{"formula": "CHC(O)CO adsorbed on Cu(111)", "xc": "rev-vdW-DF2", "minimum adsorbate–surface C–Cu distance [Å]": 1.99, "adsorbate C–H bond length [Å]": 1.11, "maximum C-C bond length within the adsorbate [Å]": 1.61, "maximum C–O bond distance in the adsorbate [Å]": 1.21}